First-principles data

At the MS1 level, LaIr2Ge (I41/amd) (remark: doubtful: it includes the strain energy of another functional's geometry) shows an E_f of -0.79 eV atom⁻¹.

At the r2SCAN level, the (100) ThAsS surface (P4/nmm, no. 129) (9.9 Å film) shows a DOS near E_F (about ±0.2 eV) of 0.408 states/eV per atom.

At the PBEsol+SOC level, the (11-20) double perovskite La2FeCoO6 surface (R-3, no. 148) (5.4 Å film) (remark: doubtful: it includes the strain energy of another functional's geometry) shows a surface energy of 1.08 J m⁻².

At the HSE06 level, Pb substituting for In in In2Si2O7 (C2/m) (1 in 6) shows a calculated largest gap near E_F of 2.211 eV, a calculated HOMO-LUMO energy gap ΔE_HL of 1.080 eV, a total magnetic moment per cell of 1 Bohr magnetons and a largest local magnetic moment (spin contribution) of 0.232 Bohr magnetons.

According to PBEsol, the (110) surface of Ba2LaAu (P4mm) (8.3 Å film) has a surface energy of 0.49 J m⁻².

According to r2SCAN+rVV10, MgLaNi2P2 (P-3m1, no. 164) has a mean atomic volume of 15.8 Å3/atom.

At the PBEsol level, the (110) Hf2MoPtSi2 surface (Pmc21, no. 26) (10.1 Å film) shows a DOS near E_F (about ±0.2 eV) of 0.698 states/eV per atom.

According to mBEEF, the (100) surface of Hg2ZnSTe2 (I-4m2) (10.9 Å film) has a calculated smallest direct gap of 0.750 eV.

According to PBEsol, the (110) Ti3Cu surface (P4/mmm, no. 123) (6.1 Å film) has a surface energy of 2.06 J m⁻².

At the PBEsol level, Ru substituting for Ge in A15 V3Ge (Pm-3n) (1 in 8) shows an energy of substitution of 0.33 eV.

At the r2SCAN+SOC level, the (11-20) Hf2ZrC2N surface (P3m1, no. 156) (9.8 Å film) (remark: doubtful: it includes the strain energy of another functional's geometry) shows a surface energy of 3.54 J m⁻².

At the HSE06 level, the (001) Pd3AsSe surface (C2/m, no. 12) (12.8 Å film) (remark: doubtful: it includes the strain energy of another functional's geometry) shows a surface energy of 0.46 J m⁻².